Calculated properties

| formula | symmetry | case | functional | result |
|---|---|---|---|---|
| Sr₂PtIrO₆ | C2/m | (110) facet, top layer half a plane of Pt, then O | DFT (r2SCAN) | displacement of surface platinum atoms away from the middle of the slab -0.46 Å |
| Sr₆YRh(BO₃)₆ | R3̄ | (101̄1) facet, top layer half a plane of YO₂, then B, from the bulk band edges | DFT (r2SCAN) | E_vac − E_CBM 2.18 eV |
| L11 PtCu | - | (101̄1) facet, top layer Pt, then Cu and, on the other side, top layer Cu, then Pt | DFT (r2SCAN) | mean E_surf 2.08 J m-2; azimuthally averaged mean surface stress (tensile > 0) 1.4 N/m |
| Dy2O3 | Ia-3 | N on O's site | r2SCAN with HSE06 band edges | number of unpaired electrons per defect of charge +3 2; number of unpaired electrons per defect of charge +2 1; number of unpaired electrons per defect of charge +1 0.00; number of unpaired electrons per defect of charge 0 1; number of unpaired electrons per defect of charge -1 0.00 |